* ErPtSi in Pnma, No. 62: r²SCAN (remark: 4f moments left out) net spin moment 0.00 μB per atom
* CeAuGa3 in I4mm: r2SCAN+rVV10 (remark: the magnetic order is undecided) largest atom-resolved magnetic moment 0.98 μ_B, saturation magnetization 0.00 T, magnitude of the spin polarisation P at the Fermi energy 0.00 %, min(E_non-FM) − EFM -1 meV per magnetic atom
* TbTiP in P4/nmm: r²SCAN (remark: 4f moments left out) net spin moment 0.16 μB per atom
* B19 VPt in Pmma: r²SCAN largest atom-resolved magnetic moment 1.39 μ_B, saturation magnetization 0.00 T, magnitude of the spin polarisation P at the Fermi energy 0.00 %, min(E_non-FM) − EFM -113 meV per magnetic atom
* Rb2Bi3 in Fmmm, No. 69: r2SCAN+rVV10 bulk modulus K 15 GPa
* Ta3Ru5B2 in P4/mbm, No. 127, (110) surface, slab: large: the study of adsorption in BEEF-vdW (on RPBE's structures) BEEF-vdW ensemble standard deviation of the CO adsorption energy 0.24 eV
* Lu2CoAl3 in P63/mmc: r²SCAN formation enthalpy -0.51 eV/atom
* AgCuGa2O4 in P-6m2, No. 187, (21-30) surface: r2SCAN+rVV10 specific surface energy 1.32 J/m²
* Na2BeSe2 in Ibam, No. 72: r2SCAN+rVV10 formation enthalpy -1.16 eV/atom
* CdAlON in Pca21, No. 29: r²SCAN net spin moment 0.00 μB per atom
* chalcopyrite ZnSnAs2 in I-42d, (110) surface: r²SCAN (remark: on (110), next to As and Sn) energy barrier for dissociating gaseous H2 on the surface (r²SCAN) 0.732 eV, dissociative chemisorption energy of H2 with fragments on neighbouring sites at the r²SCAN level -0.60 eV, energy of the H2 dissociation transition state with the r2SCAN functional 0.73 eV
* Fe6Sn23 in Fm-3m, No. 225: r²SCAN largest atom-resolved magnetic moment 2.50 μ_B, saturation magnetization 0.00 T, magnitude of the spin polarisation P at the Fermi energy 0.00 %, min(E_non-FM) − EFM -49 meV per magnetic atom